Computed values

Mg2ZnIn8 in P4/mmm, No. 123 was studied in r2SCAN, where its plasma frequency ω_p equals 7.52 eV, its root-mean-square Fermi velocity equals 11.6 ×10⁵ m/s, its λ × ρ_0 equals 10.6 ×10⁻¹⁶ Ω m², its ħω_p,min equals 7.15 eV, its highest plasma frequency ω_p in any direction equals 7.70 eV and its resistivity scaling figure of merit ρλ for the best axis equals 10.1 ×10⁻¹⁶ Ω m². Mn4Ni15Zn in P4/mmm was studied in r2SCAN, where its plasma frequency ω_p equals 4.87 eV, its root-mean-square Fermi velocity equals 4.44 ×10⁵ m/s, its λ × ρ_0 equals 10.9 ×10⁻¹⁶ Ω m², its ħω_p,min equals 4.62 eV, its highest plasma frequency ω_p in any direction equals 5.00 eV and its resistivity scaling figure of merit ρλ for the best axis equals 9.83 ×10⁻¹⁶ Ω m². YZn2 in Imma, No. 74 was studied in r2SCAN, where its plasma frequency ω_p equals 4.12 eV, its root-mean-square Fermi velocity equals 5.00 ×10⁵ m/s, its λ × ρ_0 equals 15.5 ×10⁻¹⁶ Ω m², its ħω_p,min equals 3.72 eV, its highest plasma frequency ω_p in any direction equals 4.72 eV and its resistivity scaling figure of merit ρλ for the best axis equals 13.1 ×10⁻¹⁶ Ω m². Within r2SCAN, ScAuZn11 in C2/m, No. 12 is found to have a plasma frequency ω_p of 5.56 eV, a root-mean-square Fermi velocity of 8.37 ×10⁵ m/s, a λ × ρ_0 of 14.1 ×10⁻¹⁶ Ω m², a ħω_p,min of 4.98 eV, a highest plasma frequency ω_p in any direction of 6.41 eV and a resistivity scaling figure of merit ρλ for the best axis of 11.3 ×10⁻¹⁶ Ω m². Zr4Ti3 in P6_3/m, No. 176 was studied in r2SCAN, where its plasma frequency ω_p equals 2.13 eV, its root-mean-square Fermi velocity equals 1.92 ×10⁵ m/s, its λ × ρ_0 equals 23.4 ×10⁻¹⁶ Ω m², its ħω_p,min equals 1.76 eV, its highest plasma frequency ω_p in any direction equals 2.73 eV and its resistivity scaling figure of merit ρλ for the best axis equals 15.9 ×10⁻¹⁶ Ω m². Within r2SCAN, V2Pt9Al in P4/mmm, No. 123 is found to have a plasma frequency ω_p of 3.54 eV, a root-mean-square Fermi velocity of 3.62 ×10⁵ m/s, a λ × ρ_0 of 15.6 ×10⁻¹⁶ Ω m², a ħω_p,min of 2.43 eV, a highest plasma frequency ω_p in any direction of 3.98 eV and a resistivity scaling figure of merit ρλ for the best axis of 12.6 ×10⁻¹⁶ Ω m². YSc3Pd4 in P4/mmm, No. 123 was studied in r2SCAN, where its plasma frequency ω_p equals 6.14 eV, its root-mean-square Fermi velocity equals 6.75 ×10⁵ m/s, its λ × ρ_0 equals 9.00 ×10⁻¹⁶ Ω m², its ħω_p,min equals 6.11 eV, its highest plasma frequency ω_p in any direction equals 6.19 eV and its resistivity scaling figure of merit ρλ for the best axis equals 8.86 ×10⁻¹⁶ Ω m². Within r2SCAN+rVV10, CsAg2IrCl8 in P-1, No. 2 is found to have a plasma frequency ω_p of 1.11 eV, a root-mean-square Fermi velocity of 1.82 ×10⁵ m/s, a λ × ρ_0 of 76.0 ×10⁻¹⁶ Ω m², a ħω_p,min of 0.57 eV, a highest plasma frequency ω_p in any direction of 1.55 eV and a resistivity scaling figure of merit ρλ for the best axis of 39.5 ×10⁻¹⁶ Ω m². mertieite (Pd8Sb3) was studied in r2SCAN, where its plasma frequency ω_p equals 2.46 eV, its root-mean-square Fermi velocity equals 3.30 ×10⁵ m/s, its λ × ρ_0 equals 28.9 ×10⁻¹⁶ Ω m², its ħω_p,min equals 2.33 eV, its highest plasma frequency ω_p in any direction equals 2.52 eV and its resistivity scaling figure of merit ρλ for the best axis equals 27.9 ×10⁻¹⁶ Ω m². Fr2Pu3S6 in C2/m, No. 12 was studied in r2SCAN+rVV10, where its plasma frequency ω_p equals 0.33 eV, its root-mean-square Fermi velocity equals 0.60 ×10⁵ m/s, its λ × ρ_0 equals 331 ×10⁻¹⁶ Ω m², its ħω_p,min equals 0.05 eV, its highest plasma frequency ω_p in any direction equals 0.46 eV and its resistivity scaling figure of merit ρλ for the best axis equals 194 ×10⁻¹⁶ Ω m². Within r2SCAN, Y4ScAl2 in R-3m is found to have a plasma frequency ω_p of 2.62 eV, a root-mean-square Fermi velocity of 2.61 ×10⁵ m/s, a λ × ρ_0 of 20.3 ×10⁻¹⁶ Ω m², a ħω_p,min of 2.47 eV, a highest plasma frequency ω_p in any direction of 2.89 eV and a resistivity scaling figure of merit ρλ for the best axis of 17.8 ×10⁻¹⁶ Ω m². Within r2SCAN, LaFeCuSi2 in I-4m2 is found to have a plasma frequency ω_p of 2.62 eV, a root-mean-square Fermi velocity of 3.05 ×10⁵ m/s, a λ × ρ_0 of 24.1 ×10⁻¹⁶ Ω m², a ħω_p,min of 2.53 eV, a highest plasma frequency ω_p in any direction of 2.79 eV and a resistivity scaling figure of merit ρλ for the best axis of 22.7 ×10⁻¹⁶ Ω m². Au8ZnAl2 in C2/m was studied in r2SCAN, where its plasma frequency ω_p equals 5.82 eV, its root-mean-square Fermi velocity equals 10.8 ×10⁵ m/s, its λ × ρ_0 equals 16.2 ×10⁻¹⁶ Ω m², its ħω_p,min equals 5.55 eV, its highest plasma frequency ω_p in any direction equals 6.03 eV and its resistivity scaling figure of merit ρλ for the best axis equals 14.9 ×10⁻¹⁶ Ω m². YMg4Cu in Cmmm, No. 65 was studied in r2SCAN, where its plasma frequency ω_p equals 3.54 eV, its root-mean-square Fermi velocity equals 4.79 ×10⁵ m/s, its λ × ρ_0 equals 20.5 ×10⁻¹⁶ Ω m², its ħω_p,min equals 2.61 eV, its highest plasma frequency ω_p in any direction equals 4.62 eV and its resistivity scaling figure of merit ρλ for the best axis equals 13.1 ×10⁻¹⁶ Ω m². Within r2SCAN, Ni4Al11 in P-1, No. 2 is found to have a plasma frequency ω_p of 4.55 eV, a root-mean-square Fermi velocity of 6.01 ×10⁵ m/s, a λ × ρ_0 of 15.5 ×10⁻¹⁶ Ω m², a ħω_p,min of 4.09 eV, a highest plasma frequency ω_p in any direction of 4.83 eV and a resistivity scaling figure of merit ρλ for the best axis of 14.3 ×10⁻¹⁶ Ω m². La3Mg2Bi6 in C2/m was studied in r2SCAN+rVV10, where its plasma frequency ω_p equals 3.87 eV, its root-mean-square Fermi velocity equals 11.9 ×10⁵ m/s, its λ × ρ_0 equals 40.2 ×10⁻¹⁶ Ω m², its ħω_p,min equals 0.47 eV, its highest plasma frequency ω_p in any direction equals 4.74 eV and its resistivity scaling figure of merit ρλ for the best axis equals 26.7 ×10⁻¹⁶ Ω m². Within r2SCAN, Ca4ZrTa3N8 in R-3m, No. 166 is found to have a plasma frequency ω_p of 4.65 eV, a root-mean-square Fermi velocity of 6.19 ×10⁵ m/s, a λ × ρ_0 of 14.8 ×10⁻¹⁶ Ω m², a ħω_p,min of 3.73 eV, a highest plasma frequency ω_p in any direction of 5.05 eV and a resistivity scaling figure of merit ρλ for the best axis of 12.8 ×10⁻¹⁶ Ω m². Within r2SCAN, La2SiBC in P2_1/m, No. 11 is found to have a plasma frequency ω_p of 2.75 eV, a root-mean-square Fermi velocity of 3.21 ×10⁵ m/s, a λ × ρ_0 of 22.7 ×10⁻¹⁶ Ω m², a ħω_p,min of 2.01 eV, a highest plasma frequency ω_p in any direction of 3.73 eV and a resistivity scaling figure of merit ρλ for the best axis of 12.6 ×10⁻¹⁶ Ω m². Nb2AlB6 in P6/mmm, No. 191 was studied in r2SCAN, where its plasma frequency ω_p equals 5.66 eV, its root-mean-square Fermi velocity equals 6.26 ×10⁵ m/s, its λ × ρ_0 equals 10.5 ×10⁻¹⁶ Ω m², its ħω_p,min equals 4.95 eV, its highest plasma frequency ω_p in any direction equals 5.98 eV and its resistivity scaling figure of merit ρλ for the best axis equals 9.19 ×10⁻¹⁶ Ω m². Ba6PtCuAu2 in R3, No. 146 was studied in r2SCAN, where its plasma frequency ω_p equals 1.90 eV, its root-mean-square Fermi velocity equals 3.00 ×10⁵ m/s, its λ × ρ_0 equals 44.0 ×10⁻¹⁶ Ω m², its ħω_p,min equals 1.73 eV, its highest plasma frequency ω_p in any direction equals 2.19 eV and its resistivity scaling figure of merit ρλ for the best axis equals 35.6 ×10⁻¹⁶ Ω m². Within r2SCAN+rVV10, Sr4Bi11 in P-1, No. 2 is found to have a plasma frequency ω_p of 2.78 eV, a root-mean-square Fermi velocity of 4.65 ×10⁵ m/s, a λ × ρ_0 of 32.9 ×10⁻¹⁶ Ω m², a ħω_p,min of 2.07 eV, a highest plasma frequency ω_p in any direction of 3.29 eV and a resistivity scaling figure of merit ρλ for the best axis of 25.3 ×10⁻¹⁶ Ω m². Mg2Au8Ge in Immm, No. 71 was studied in r2SCAN, where its plasma frequency ω_p equals 6.17 eV, its root-mean-square Fermi velocity equals 9.49 ×10⁵ m/s, its λ × ρ_0 equals 12.8 ×10⁻¹⁶ Ω m², its ħω_p,min equals 5.65 eV, its highest plasma frequency ω_p in any direction equals 6.51 eV and its resistivity scaling figure of merit ρλ for the best axis equals 11.8 ×10⁻¹⁶ Ω m². NiSn4 in Fddd was studied in r2SCAN, where its plasma frequency ω_p equals 4.38 eV, its root-mean-square Fermi velocity equals 6.43 ×10⁵ m/s, its λ × ρ_0 equals 17.9 ×10⁻¹⁶ Ω m², its ħω_p,min equals 4.16 eV, its highest plasma frequency ω_p in any direction equals 4.57 eV and its resistivity scaling figure of merit ρλ for the best axis equals 17.1 ×10⁻¹⁶ Ω m². Ba3Rh2In in P2_1/c, No. 14 was studied in r2SCAN, where its plasma frequency ω_p equals 1.23 eV, its root-mean-square Fermi velocity equals 2.12 ×10⁵ m/s, its λ × ρ_0 equals 74.2 ×10⁻¹⁶ Ω m², its ħω_p,min equals 1.09 eV, its highest plasma frequency ω_p in any direction equals 1.38 eV and its resistivity scaling figure of merit ρλ for the best axis equals 59.3 ×10⁻¹⁶ Ω m².